Sr3ZnIn (001) [#63], 11.3 Å film by DFT-PBEsol → E_surf 0.54 J/m^2
Ta2NbMo8 [#12] by DFT-PBEsol → N(E) within ~0.4 eV of E_F 0.528 states/eV per atom
V7Sn (100) [#139], 4.3 Å film by DFT-r2SCAN → theoretical electronic band gap 0.00 eV
CaBi2SnO6 [R3] by DFT-HSE06 → a 5.896 Å, c-axis lattice parameter 15.00 Å
GaAl2As3 [#156], point defect Ge_{As} (next to 1 Al and 3 Ga), 1 in 12 by optB88-vdW (remark: doubtful) → net spin magnetisation per cell 0.020 μB, highest spin moment of any atom 0.005 μB
ZrTiTe4 [P2/m], Li substituting for Ti, 1 in 4 by SevenNet-0 (machine-learned potential) (remark: doubtful: it includes the strain energy of another functional's geometry) → substitutional energy 0.88 eV
monoclinic lanthanum orthotantalate, point defect Cd_{Ta}, 1 in 4 by mBEEF (remark: doubtful: the moment doesn't fit the electron count, so bands are partly filled on this k-mesh) → net spin magnetisation per cell 1.836 μB, highest spin moment of any atom 0.615 μB
Sr2AuGe3 [#69], point defect Ag_{Au}, 1 in 4 by HISS → N(E) within ~0.4 eV of E_F 0.141 states/eV per atom